Computed values

Y3Ni2Au [P4/mmm], on the lattice of Y3Ni2Cu
functional: HSE06
calculated band gap: 0.0 eV

PtAl$_{7}$ [P$\bar{1}$]
functional: HISS
calculated band gap: 0.0 eV

Mg$_{2}$Cd$_{2}$HgSe$_{5}$ [Imm2]
functional: PBEsol
calculated band gap: 0.9 eV

Na3Cd2Cl7 [I4/mmm]
functional: BLYP
calculated band gap: 2.4 eV

KAsF$_{4}$ [C2], +1.5% biaxial strain in (001), no Poisson relaxation
functional: HISS
calculated band gap: 7.0 eV

Mg$_{3}$ZrTi$_{2}$N$_{6}$ [C2/m]
functional: DD-RSH-CAM
calculated band gap: 1.8 eV

delafossite YCuO$_{2}$ [R$\bar{3}$m], shear strain of +4.5% between the [11$\bar{2}$0] and [1$\bar{1}$00] directions
functional: TASK
calculated band gap: 3.4 eV
experiment: unstrained YCuO2 (phase not stated): optical gap 3.5 eV

LaZnPO [R$\bar{3}$m], -1.5% [11$\bar{2}$0] uniaxial strain
functional: PBEsol
calculated band gap: 1.1 eV
experiment: unstrained LaZnPO (phase not stated): optical gap 1.7 eV (direct allowed; weak absorption tail below 3 eV, assigned with bulk data and calculations, optical absorption)